Calculated properties

## Sc₃Zn₃N (Fd-3m)
r2SCAN results
nearest-neighbour Sc–N distance: 2.25 Å
Zn–Zn nearest-neighbor distance: 2.57 Å

## La₂CuPtO₆ (C2/m)
r2SCAN+U results
nearest-neighbour Cu–O distance: 1.97 Å
nearest-neighbour Pt–O distance: 2.02 Å
nearest-neighbour La–O distance: 2.36 Å

## YSc₂Zr₂ (P4/mbm)
r2SCAN results
Zr–Zr nearest-neighbor distance: 3.00 Å
nearest-neighbour Sc–Zr distance: 3.05 Å
nearest-neighbour Y–Zr distance: 3.44 Å

## Nd2WO6 (C2/c)
r2SCAN results
nearest-neighbour W–O distance: 1.80 Å
nearest-neighbour Nd–O distance: 2.28 Å

## C4H4BaO6 (P212121)
r2SCAN+rVV10 results
nearest-neighbour H–O distance: 1.00 Å
nearest-neighbour H–C distance: 1.10 Å
nearest-neighbour C–O distance: 1.25 Å
nearest-neighbour Ba–O distance: 2.75 Å

## Y4AlSi4 (C2/m)
r2SCAN results
Si–Si nearest-neighbor distance: 2.44 Å
nearest-neighbour Al–Si distance: 2.66 Å
nearest-neighbour Y–Si distance: 2.95 Å

## Zr2Bi (Cmcm)
r2SCAN results
nearest-neighbour Zr–Bi distance: 3.05 Å

## Y4(Te4O10)(SO4)4 (P-1)
r2SCAN results
nearest-neighbour S–O distance: 1.47 Å
nearest-neighbour Te–O distance: 1.81 Å
nearest-neighbour Y–O distance: 2.13 Å